{"formula": "TiIr2Cu", "sg": "P4/mmm", "xc": "GGA-PBEsol", "C13 [GPa]": 217.2, "C33 [GPa]": 343.7, "C44 [GPa]": 145.3, "directionally averaged bare plasma frequency [eV]": 4.508, "ab-plane unscreened plasma frequency [eV]": 4.949, "unscreened plasma frequency along c [eV]": 3.464}
{"formula": "RbAuF6", "sg": "#166", "xc": "LDA", "C13 [GPa]": 16.17, "C33 [GPa]": 69.24, "C44 [GPa]": 1.29, "ν (Hill average)": 0.392, "longitudinal sound velocity vl (polycrystalline) [km s⁻¹]": 2.953, "polycrystalline shear wave velocity [km s⁻¹]": 1.243}